Simulation summary

non-crystalline 78.8SiO2–10.9Al2O3–10.3Na2O (mol%); r2SCAN meta-GGA (remark: a learned potential made the glass); low-frequency dielectric constant 4.94
non-crystalline 66.7SiO2–14.7B2O3–13.3K2O–5.3P2O5 (mol%); r2SCAN meta-GGA (remark: a learned potential made the glass); low-frequency dielectric constant 4.56
non-crystalline Si0.59Al0.35Y0.06O0.718N0.718; r2SCAN meta-GGA (remark: a learned potential made the glass); low-frequency dielectric constant 9.11
amorphous Si29B26N24C21 at 2.525 g/cm³; r2SCAN meta-GGA (remark: a learned potential made the glass); low-frequency dielectric constant 10.5